DFT results

Crystal & Space group & Method & C44 [GPa] & νH & Aggregate compressional wave velocity VP [km/s] & Transverse acoustic velocity vT in polycrystalline form [km/s] & Elastic Debye temperature θD [K] \\
\hline
HfNbSi2 & R-3m & PET-OMat-S (machine-learned potential) & 95.68 & 0.362 & 4.932 & 2.293 & 292.9 \\